Calculated properties

r²SCAN gives F-43m GaAs containing 8.1×10²⁰ cm⁻³ of Sn_Ga defects (3.7% of Ga sites) (periodic array of neutral dopants, at the undoped r2SCAN lattice, no spin-orbit coupling) (remark: the same calculation in HSE06 missed its lab check) a calculated bandgap shift upon doping, measured between the host-like band edges of -0.035 eV.